Calculated properties

formula  symmetry  functional  calculated E_gap [eV]
Si7O2N7H3  P1  DD-r²SCANH  8.57
Na4Cu2S3  C2/m  r2SCAN meta-GGA  1.84